Simulation summary

Within DFT-r2SCAN, CuRe2Co3Si3 (Amm2) is found to have a formation energy of -0.2 eV/atom. Within BEEF-vdW, Pt2Co3Ni2Al7 (P2/m) (remark: doubtful) is found to have a formation energy of -0.7 eV/atom. Ta7Nb (I4/mmm) was studied in PET-MAD-S 1.6 (machine-learned potential), where its formation energy equals 0.0 eV/atom. Rh5CuAl4 (P4/mmm) was studied in SevenNet-l3i5 (machine-learned potential), where its formation energy equals -0.9 eV/atom.